Calculated properties

1. KSrNb2O6 (potassium strontium niobium oxide) (space group No. 65), Se substituting for O (SeO) (site 2 of 2), 1 in 18: r²SCAN average DOS within approximately ±0.4 eV of the Fermi level 0.196 states/eV per atom
2. Y-Sc-Cu compound YSc3Cu4 (space group No. 123), neutral antisite Y on the Sc sublattice (YSc) (site 1 of 3), 32-atom cell: r²SCAN average DOS within approximately ±0.4 eV of the Fermi level 0.674 states/eV per atom
3. Ba2InO3F (space group P4/nmm), (100) surface, 6.2 Å film: r²SCAN average nearest-neighbour interatomic distance 2.279 Å, film thickness t from the outermost nuclear positions 4.337 Å, minimum nearest-neighbour distance 2.075 Å
4. Sc-Fe-Ir compound Sc2Fe3Ir (space group No. 166), neutral Sc vacancy defect (VSc), 24-atom cell: HISS average DOS within approximately ±0.4 eV of the Fermi level 0.366 states/eV per atom, spin polarisation in the vicinity of the Fermi level -28.25 %, total spin magnetic moment of the cell 29.78 μB, largest single-site spin moment (m_max) 3.185 μB